First-principles data

When Pd₅CaP (space group P4/mmm, no. 123) is calculated with r2SCAN, the bandwidth of hyperbolic dispersion is 0.00 eV and the mean ε2 over 800–2500 nm (interband only, no Drude term) is 24.
When In₂BaSe₂S₂ (space group Cccm, no. 66) is calculated with r2SCAN+rVV10, the hole mass parallel to the c-axis is 0.45 m0, the hole mass along the a-axis is 1.6 m0 and the hole effective mass along the b axis is 4.5 m0.
When Cu₃CeLi₄F₁₂ (space group Im3̄, no. 204) is calculated with r2SCAN+U, the real part of the dielectric constant at a wavelength of 633 nm is 2.6 and the Im(ε) at 633 nm is 0.11.
We ran r2SCAN+rVV10 on BaErAgSe3 (space group Cmcm) and found that its electron effective mass along the a axis is 0.37 m0, its me* along b is 0.97 m0 and its effective electron mass in the c direction is 1.0 m0.
When ScHf2Fe9 (space group R-3m) is calculated with r2SCAN, the formation energy per atom is -0.14 eV/atom.
When AlZn₂Ca₅ (space group I4/mcm, no. 140) is calculated with r2SCAN, the Drude plasma frequency is 3.03 eV, the Fermi-surface rms average of vF is 3.90 ×10⁵ m/s, the figure of merit ρ0λ is 22.3 ×10⁻¹⁶ Ω m², the lowest free-carrier plasma energy is 2.51 eV, the maximum plasma energy ħω_p is 3.25 eV and the product of bulk resistivity and mean free path (ρ0λ) along the optimal axis is 19.3 ×10⁻¹⁶ Ω m².
We ran r2SCAN+rVV10 on Tl₂SbCl₃F₂ (space group P1̄, no. 2) and found that its atomic volume is 24.4 A^3/atom.
When NiMn₃Sc₂ (space group P6₃/mmc, no. 194) is calculated with r2SCAN, the N(EF) is 0.82 per eV per atom.
We ran HSE06 on CuCaTeO₅ (space group C2/c, no. 15) and found that its largest absolute integrated magnetization in any Cu atomic sphere is 0.76 μ_B.
When PaCeSe₃ (space group Pnma, no. 62) is calculated with r2SCAN+rVV10, the atomic volume is 26.2 A^3/atom.
We ran r2SCAN+U on CaMg14CrO16 (space group Pmmm) and found that its shear modulus is 118 GPa, its E is 285 GPa, its Poisson's coefficient ν is 0.20, its theoretical density is 3.67 g/cc, its hydrostatic bulk modulus is 161 GPa and its universal anisotropy index A^U is 0.20.
When La3Zn2Al4 (space group C2/m) is calculated with r2SCAN, the second-order elastic constant C46 is -4.1 GPa.
When Sc₈Te₄Se₃S (space group R3̄m, no. 166) is calculated with r2SCAN, the DOS at EF with SOC is 0.43 per eV per atom.
We ran r2SCAN on V12Pt3Al (space group Pmmm) and found that its atomic volume is 13.7 A^3/atom.
When PtPdFeMg (space group F4̄3m, no. 216) is calculated with r2SCAN, the net magnetic moment μ is 0.93 μB per atom.
We ran r2SCAN on In₂Au₃Li₃ (space group R3m, no. 160) and found that its bandgap calculated with spin–orbit coupling (SOC) is 0.00 eV.